crystal, symmetry, system, method, electron affinity (EA) [eV]
In2Te3, Imm2, "(010) surface, ending in In over Te, from the bulk band edges", hybrid DFT (HSE06), 4.5
Ba6Mg7F26, Immm, "(123) surface, ending in F over 2 F, F, 2 F, MgF5, Mg and Ba3Mg2F2, from the bulk band edges", hybrid DFT (HSE06), 0.2
(100)-oriented B2AsP surface, P-4m2, "BP termination above BAs, from the bulk band edges", hybrid DFT (HSE06), 3.9
(100)-oriented SnRhS surface, P21/c, "S termination above Rh, from the bulk band edges", DFT (r2SCAN), 5.0
(010)-oriented V2AuS4 surface, Imm2, "Au termination above 2 S, from the bulk band edges", hybrid DFT (HSE06), 4.1
BaSrVF6, P-31c, "(10-10) surface, ending in Sr (out of SrVF2) over 2 F, VF2 (out of SrVF2) and 2 F, from the bulk band edges", r2SCAN+U, 0.1
Ca3Cu2O4Br2, I4/mmm, "(001) surface, ending in Br over Ca, from the bulk band edges", r2SCAN+rVV10, 5.5
(110)-oriented CrScF6 surface, Fm-3m, "half a layer of F termination above ScCrF2, from the bulk band edges", hybrid DFT (HSE06), 5.0